DFT results

## Be2MgP2 (P-3m1)
DFT (r2SCAN) results
B0: 94 GPa

## AuYS2 (Pnma)
DFT (r2SCAN) results
hydrostatic pressure coefficient of the energy gap: -30.1 meV/GPa
computed volumetric deformation potential of the energy gap: 1.56 eV
computed dE_g^dir/d ln V: 1.52 eV
hydrostatic bulk modulus: 52.0 GPa

## SrFrAs (P4/nmm)
r²SCAN+rVV10 shifted to the HSE06 gap results
refractive index at 589 nm (E ⊥ c): 3.05
refractive index along the c axis at 589 nm: 3.18

## Au3La2Si (Fmmm)
DFT (r2SCAN) results
energy width ΔE of the hyperbolic window: 0.00 eV
mean ε2 over 800–2500 nm (interband only, no Drude term): 37